* amorphous form of Ga$_{2}$O$_{3}$, O atom (bonded to 3 Ga; 2.56 Å from the defect) at an O vacancy holding two H (charge 0; as two H on metals; the missing O was bonded to 3 Ga; nearest metals Ga at 1.7 Å, Ga at 1.9 Å, Ga at 2.1 Å, Ga at 2.9 Å and Ga at 3.2 Å): DFT-r2SCAN (remark: such values missed their lab check; a learned potential made the glass) quadrupole coupling C_Q of ¹⁷O 6.76 MHz, field-gradient asymmetry η 0.34